Simulation summary

With r²SCAN, we obtain for tetragonal Sn3Mg4Ba2Sb [#115] a C_abs/V of a small sphere in water (400–700 nm) of 11 μm²/μm³ and a C_abs/V of a small sphere in water (700–1350 nm) of 8.2 μm²/μm³.

With r²SCAN, we obtain for YAgGa2Al [I-4m2] a C_abs/V of a small sphere in water (400–700 nm) of 14 μm²/μm³ and a C_abs/V of a small sphere in water (700–1350 nm) of 4.8 μm²/μm³.

With r²SCAN, we obtain for rhombohedral Sn2NiSr [#166] a C_abs/V of a small sphere in water (400–700 nm) of 17 μm²/μm³ and a C_abs/V of a small sphere in water (700–1350 nm) of 8.9 μm²/μm³.

Calculations on ScRhCuSn [F-43m] with r²SCAN yield a C_abs/V of a small sphere in water (400–700 nm) of 16 μm²/μm³ and a C_abs/V of a small sphere in water (700–1350 nm) of 6.6 μm²/μm³.

With r²SCAN, we obtain for monoclinic Ga5ZnAg6 [#12] a C_abs/V of a small sphere in water (400–700 nm) of 7.7 μm²/μm³ and a C_abs/V of a small sphere in water (700–1350 nm) of 2.3 μm²/μm³.

Calculations on rhombohedral InPt3Mg3 [#166] with r²SCAN yield a C_abs/V of a small sphere in water (400–700 nm) of 25 μm²/μm³ and a C_abs/V of a small sphere in water (700–1350 nm) of 4.4 μm²/μm³.

With r²SCAN, we obtain for hexagonal AlGa2Au6 [#189] a C_abs/V of a small sphere in water (400–700 nm) of 11 μm²/μm³ and a C_abs/V of a small sphere in water (700–1350 nm) of 2.3 μm²/μm³.

With r²SCAN, we obtain for tetragonal In2Pd8S [#123] a C_abs/V of a small sphere in water (400–700 nm) of 18 μm²/μm³ and a C_abs/V of a small sphere in water (700–1350 nm) of 3.6 μm²/μm³.

Calculations on tetragonal AlY5Se4 [#87] with r²SCAN yield a C_abs/V of a small sphere in water (400–700 nm) of 24 μm²/μm³ and a C_abs/V of a small sphere in water (700–1350 nm) of 12 μm²/μm³.

Calculations on Tm3Pt4 [R-3] with r²SCAN yield a C_abs/V of a small sphere in water (400–700 nm) of 17 μm²/μm³ and a C_abs/V of a small sphere in water (700–1350 nm) of 4.6 μm²/μm³.

With r²SCAN, we obtain for orthorhombic ordered Sr0.5Ca0.5Ni [#38] a C_abs/V of a small sphere in water (400–700 nm) of 18 μm²/μm³ and a C_abs/V of a small sphere in water (700–1350 nm) of 7.4 μm²/μm³.

With r²SCAN, we obtain for orthorhombic Ga5ZnCa6 [#65] a C_abs/V of a small sphere in water (400–700 nm) of 25 μm²/μm³ and a C_abs/V of a small sphere in water (700–1350 nm) of 6.0 μm²/μm³.

Calculations on ScCu2Au [Pmmn] with r²SCAN yield a C_abs/V of a small sphere in water (400–700 nm) of 18 μm²/μm³ and a C_abs/V of a small sphere in water (700–1350 nm) of 7.2 μm²/μm³.

With r²SCAN+rVV10, we obtain for rhombohedral As8Te9 [#166] a C_abs/V of a small sphere in water (400–700 nm) of 5.4 μm²/μm³ and a C_abs/V of a small sphere in water (700–1350 nm) of 1.4 μm²/μm³.

Calculations on monoclinic TaHfCa2P4 [#10] with r²SCAN yield a C_abs/V of a small sphere in water (400–700 nm) of 16 μm²/μm³ and a C_abs/V of a small sphere in water (700–1350 nm) of 7.2 μm²/μm³.

Calculations on monoclinic Pd7Zr3Si4 [#12] with r²SCAN yield a C_abs/V of a small sphere in water (400–700 nm) of 15 μm²/μm³ and a C_abs/V of a small sphere in water (700–1350 nm) of 5.1 μm²/μm³.